{"compound": "PtTiF7", "space_group": "P-1", "method": "r²SCAN+rVV10", "formation energy [eV per atom]": -2.55}
{"compound": "NiTiTe4", "space_group": "P-3m1", "method": "r²SCAN+rVV10", "formation energy [eV per atom]": -0.52}